DFT results

Formula  Space group  Functional  Density of states at the Fermi level [per eV per atom]
LuTl3  Pm-3m  r2SCAN  0.48
orthorhombic IrRu₄Co  Amm2, No. 38  r2SCAN  0.85
orthorhombic CuPt₂Y₂  Immm, No. 71  r2SCAN  0.45
orthorhombic AlNiCu₂  Pmmn, No. 59  r2SCAN  0.37
monoclinic In₂AuSr₂  C2/m, No. 12  r2SCAN  0.61
triclinic MnEr₂C₄  P1̄, No. 2  r2SCAN  0.25
tetragonal Al₂InZn₂  I4/mmm, No. 139  r2SCAN  0.23
Hf6Fe5Zn  Immm  r2SCAN  0.52